Simulation summary

Compound, Space group, Method, Remark, Result
Fr2OsBr6, #225, HSE, -, calculated direct gap E_g^dir 1.50 eV
Li10N3Cl, #187, HSE, -, calculated direct gap E_g^dir 2.83 eV; calculated SOC-corrected band gap 2.50 eV
C6H4CuN5, #2, HSE, -, calculated direct gap E_g^dir 3.07 eV; calculated SOC-corrected band gap 3.04 eV
Zn3NF3, Pm-3m, r²SCAN, -, calculated direct gap E_g^dir 3.53 eV
MgCrO4 (magnesium chromate(VI)), #63, GW (G0W0 from r2SCAN), -, calculated direct gap E_g^dir 4.89 eV; Z(VBM) 0.73; Z factor at the conduction band edge 0.74
C4H6N6O5, P21, HSE, -, calculated direct gap E_g^dir 3.35 eV; calculated SOC-corrected band gap 3.35 eV
DyHoMgS4, #74, HSE, 4f levels left out, calculated direct gap E_g^dir 2.73 eV
GaSnSbO6, #163, HSE, -, calculated direct gap E_g^dir 3.00 eV; calculated SOC-corrected band gap 3.01 eV; calculated min. direct gap (incl. SOC) 3.01 eV
GdLuS3, #63, r²SCAN, -, calculated direct gap E_g^dir 1.35 eV
CsRb2CdF6, #2, HSE, -, calculated direct gap E_g^dir 0.42 eV
Mg2NH, #141, HSE, -, calculated direct gap E_g^dir 3.72 eV; calculated SOC-corrected band gap 3.72 eV
Cu3InO6, Cmmm, HSE, -, calculated direct gap E_g^dir 1.89 eV